* RuTa2P6O21 (P2_1/c): DFT-r2SCAN volume 13.3 Å³/atom